With r2SCAN, we obtain for tungsten incorporated on the titanium sublattice in L12 Pt3Ti (Pm-3m) (sublattice concentration 1/8) an energy of substitution of 3.65 eV. With r2SCAN+SOC, we obtain for phosphorus incorporated on the sulfur sublattice (site 1 of 2) in Cd5S3Se2 (Immm) (sublattice concentration 1/9) (remark: doubtful: it includes the strain energy of another functional's geometry) an energy of substitution of 2.41 eV.